{"compound": "TiSi2 (titanium disilicide)", "space_group": "#63", "system": "indium diffusion by exchange with a vacancy, on the Si site, paired with a V_Si, axes a < c < b", "method": "optB86b-vdW on r2SCAN geometries", "remark": "not checked against measurements; activation energies built on it missed their lab check", "migration barrier Em (∥ [100]) [eV]": 0.71, "upper-bound migration barrier for diffusion in the (010) plane [eV]": 0.73, "Em (3D), upper bound [eV]": 2.21, "highest saddle-point energy for solute jumps, relative to the most stable solute–vacancy pair [eV]": 0.26}
{"compound": "elementary step SiH2Cl2* → SiH2Cl* + Cl* on the F-precovered (5.1 per nm²) Si-terminated PtSi(011) surface, axes b < a < c", "system": "A = 1.58 nm²", "method": "RPBE//rev-vdW-DF2", "apparent activation energy relative to the gas-phase reactant [eV]": 2.74}
{"compound": "Mo3Si", "space_group": "Pm-3n", "system": "Rh on Si's site", "method": "r2SCAN", "remark": "not checked against measurements", "dissolution energy of Rh with elemental bulk Rh and Si as reference states [eV]": 1.32}
{"compound": "cation-codoped polar orthorhombic HfO2 containing Si (3.12% of cation sites) and Ce (3.12% of cation sites)", "system": "σ = 0, single SQS configuration, Hf30SiCeO64", "method": "r2SCAN+rVV10", "mean BEC of Si [e]": 4.37, "mean BEC of Hf [e]": 5.21, "mean BEC of Ce [e]": 5.44, "mean BEC of O [e]": -2.59}
{"compound": "initially bare Rh(111), after adsorbing 24.1 O per nm²", "system": "removal of one surface atom as Rh(g), 0.75 nm² cell", "method": "rev-vdW-DF2//r2SCAN+rVV10", "remark": "not checked against measurements; a rebuilt layer, which a real surface needn't reach; an upper bound; r2SCAN+rVV10's magnetism here may be an artefact", "lowest-energy removal cost among the sites examined, any ligands taken off the surface [eV]": 6.76}
{"compound": "CH3CHCHC(CH3)O adsorbed on Al/Ru-terminated RuAl(110)", "method": "detailed balance with unit sticking on r2SCAN+rVV10//rev-vdW-DF2", "remark": "the same calculation in rev-vdW-DF2 missed its lab check on binding energies; the slab's lower magnetic state isn't used", "log10(kd/s⁻¹) for desorption at 200 °C": -8.8, "log10(kd/s⁻¹) for desorption at 300 °C": -3.9, "log10(kd/s⁻¹) for desorption at 400 °C": -0.5}
{"compound": "ordered Mg0.5Zn0.5Se", "space_group": "#115", "system": "niobium dopant on a zinc site, ordered alloy", "method": "HSE06", "remark": "a charge may not be stable", "q_max (stable charge states) [e]": 3}
{"compound": "w-aluminum nitride", "system": "boron–vacancy complex (B_Al–V_Al), charge -1, spin 1, about C1 symmetry, nucleus: N with 1 B at 1.59 Å and 2 Al at 1.94 to 1.95 Å, with the most spin", "method": "r2SCAN on HSE06 geometries", "¹⁴N nuclear quadrupole coupling constant [MHz]": 4.31, "N↑ − N↓ in the atom's Voronoi cell [electrons]": 0.783}
{"compound": "the product complex of the gas-phase ligand exchange WCl5 + GeH4 → WHCl4 + GeH3Cl", "system": "doublet", "method": "r2SCAN-D4//ωB97X-D3(BJ)", "remark": "not checked against measurements; strong spin-orbit coupling is left out", "ΔH_298 with respect to the isolated reactants [kJ/mol]": 6.7}
{"compound": "initially clean W(110) surface with H at a coverage of 4.7 × 10¹⁴ cm⁻²", "system": "recoil ejection of W from the surface, outward normal recoil of W (10 W-W, 2 W-H surface bonds, depth 1.11 Å below the top atom), cell area 0.85 nm², 0 K", "method": "r2SCAN", "mean d_W-W to the surface prior to the kick [Å]": 2.90, "mean tungsten-hydrogen bond length to the surface before the kick [Å]": 1.96, "Bader charge on the kicked W atom before the kick [e]": 0.22, "mean Bader charge ⟨q_H⟩ of its bonding partners before the recoil [e]": -0.43, "mean Bader charge ⟨q_W⟩ of its bonding partners before the recoil [e]": 0.08}
{"compound": "O/Mo(110) (2×1), 0.5 ML in threefold hollow sites", "system": "band of the up-and-down vibration of H bonded to three Mo (mixed with the in-plane vibration of H bonded to three Mo; one mode per cell) at the reacting site after the step H2S → SH* + H* (H2S dissociates at a bond to H), simulation cell of 1.1 nm²", "method": "rev-vdW-DF2", "remark": "such values missed their lab check in r2SCAN+rVV10; the product may have lower forms", "harmonic wavenumber [1/cm]": 1324}
{"compound": "ordered Hf0.5Zr0.5O2", "space_group": "#7", "system": "scandium–yttrium complex (Sc_Hf–Y_Zr), polar orthorhombic phase, Hf and Zr in alternate (001) planes, charge -1, spin 1/2, about C1 symmetry, nucleus: Y with 8 O at 2.15 to 3.07 Å, part of the defect, 2.37 Å from the atom with the most spin", "method": "r2SCAN on HSE06 geometries", "remark": "this charge is never the stable one; the isotropic part lacks core polarization", "isotropic HFCC of ⁸⁹Y [MHz]": 1.80, "Y-89 axial HFCC b (A∥ = a_iso + 2b) [MHz]": -0.55}
{"compound": "gaseous MoCp2Br", "system": "name: bromobis(cyclopentadienyl)molybdenum", "method": "binary-encounter-Bethe (BEB) theory on G0W0 levels//ωB97X-D3(BJ)", "remark": "not checked against measurements", "peak total electron-impact ionisation cross-section [Å²]": 36.0, "peak position of the electron-impact ionization cross section [eV]": 66}
{"compound": "rock-salt MgO with 2 B for Mg and 2 N for O in 16 formula units", "system": "lowest arrangement found, stress-free, space group Cc, pseudocubic axes a ≤ b ≤ c, single domain at 0 K and fixed strain", "method": "LDA", "remark": "not checked against measurements; the rock-salt cell is probably only metastable; r2SCAN+rVV10 misses the rise in permittivity seen in real (Be,Mg)O films", "effective k value along c over ±1 MV/cm": 10.3, "P_ind along c (E = 1 MV/cm) [μC cm⁻²]": 0.82, "Wst (1 MV/cm, E ∥ c) [J/cm³]": 0.41}
{"compound": "m-zirconia", "system": "fluorine–yttrium complex (F_O–Y_Zr), charge +1, spin 1/2, on the O site with 3 Zr at a mean 2.09 Å, about C1 symmetry, nucleus: Zr with 7 O at 2.07 to 2.19 Å, 2.16 Å from the atom with the most spin", "method": "PBEsol on HSE06 geometries", "quadrupolar coupling constant of ⁹¹Zr [MHz]": -15.9, "N↑ − N↓ in the atom's Voronoi cell [electrons]": -0.014}
{"compound": "ZrO2:Sn (Pca2₁, Sn on 6.25% of cation sites)", "system": "(111) epitaxial film, biaxial strain of 0%, alloy modelled by one Zr30Sn2O64 SQS, spatially uniform switching where the spacer layers turn polar and the polar layers turn into spacers", "method": "HSE06 on r2SCAN+rVV10 geometries", "remark": "not checked against measurements", "switching barrier Eb [meV per formula unit]": 36.7}
{"compound": "GaSe multilayer (N = 4) with stacking sequence (AbbA)(BaaB)(AbbA)(BaaB)", "system": "atomic planes listed from the bottom, A/B/C for anions and a/b/c for cations", "method": "r2SCAN+rVV10", "remark": "not checked against measurements", "VB maximum position w.r.t. the vacuum above the slab (at 0.07 of the Γ→K segment) [eV]": -5.504, "layer 1 contribution to the VBM (layers counted from the bottom) [%]": 14, "layer 2 contribution to the VBM (layers counted from the bottom) [%]": 36, "layer 3 contribution to the VBM (layers counted from the bottom) [%]": 36, "layer 4 contribution to the VBM (layers counted from the bottom) [%]": 14, "EC(Γ) − E_vac,top [eV]": -3.779}
{"compound": "freestanding Hf0.5Zr0.5O2 membrane with (-111) faces and 6 cation layers, derived from the monoclinic P21/c polymorph", "system": "Hf and Zr in alternate planes, with 2 H2O taken up on each face, doped with 1 Sr for Hf and 1 O vacancy per 44 Å² cell, dopants in the middle layers", "method": "PBEsol on r2SCAN+rVV10 geometries", "remark": "not checked against measurements; sensitive to the arrangement of H; its sign can depend on which middle layer the dopants took", "change in vacuum level difference upon doping (initially higher-E_vac face minus initially lower-E_vac face) [eV]": -0.09}
{"compound": "sapphire (alumina)", "system": "calcium–hafnium complex (Ca_Al–Hf_Al), ground-state configuration in each charge state", "method": "r2SCAN", "remark": "the supercell may bias an open shell's anisotropy; not checked against measurements", "sensitivity of the defect formation energy to biaxial tensile strain in the (001) plane, charge state -1, electron chemical potential at the VBM [meV/%]": -856, "dE^f/dε under [100] uniaxial tension, charge state -1, EF = EV [meV/%]": -302}
{"compound": "Al3Pt2", "space_group": "#164", "system": "free-standing 0.52 nm thick (0001) film, 5 atomic layers thick, Al surface and Pt subsurface layers on each side, 0.97 Å apart before relaxation", "method": "PBEsol on rescaled r2SCAN geometries", "remark": "this method missed its lab check on elements' work functions", "WF [eV]": 4.45}
{"compound": "zinc-blende gallium arsenide", "space_group": "#216", "system": "tin–vacancy complex (Sn_Ga–V_As), charge +1, spin 1/2, about Cs symmetry, nucleus: Ga with 4 As at 2.45 to 2.47 Å, 4.15 Å from the atom with the most spin", "method": "HSE06", "remark": "this charge is never the stable one; the isotropic part lacks core polarization", "smallest-magnitude principal value of the ⁶⁹Ga hyperfine tensor [MHz]": 129, "intermediate-magnitude principal value of the ⁶⁹Ga hyperfine tensor [MHz]": 131, "largest-magnitude principal value of the ⁶⁹Ga hyperfine tensor [MHz]": 147}
{"compound": "N dangling bond (two Si back-bonds) with Se at the N site, near the polar-face Si3N4/GaN interface", "system": "5.4 Å inside the a-Si3N4 layer, measured from interface 1 with the Ga-face (0001) of GaN", "method": "TASK", "remark": "one site in one model; the defect moves or rebonds away from this site; the same calculation in HSE06 missed its lab check", "E(+2/0) − EV, with EV of GaN [eV]": 0.99}
{"compound": "F-substituted hydroxylated MgO(111) (13.1 bridging OH/nm² before substitution, 1.1 OH/nm² replaced)", "system": "cell area 0.92 nm²", "method": "rev-vdW-DF2//r2SCAN+rVV10", "vacuum-level shift ΔE_vac from the unmodified surface, with the slab-interior potential as reference [eV]": 0.26}
{"compound": "amorphous oxide with a metal composition of In:Ga:Zn = 1:3:6", "system": "O atom (bonded to 2 Ga and 1 Zn; to 2 Ga and 2 Zn without the defect; 2.70 Å from the defect) at interstitial H (charge -1; as a hydroxyl; nearest metals Zn at 2.4 Å, Ga at 2.4 Å, Ga at 2.6 Å, Ga at 2.8 Å and Zn at 3.1 Å)", "method": "r2SCAN", "remark": "such values missed their lab check; a learned potential made the glass; metals trap two of the electrons, and in HSE06 such forms are almost never as stable as charge +1", "NQCC C_Q for ¹⁷O [MHz]": 4.08, "electric-field-gradient (EFG) asymmetry η": 0.61}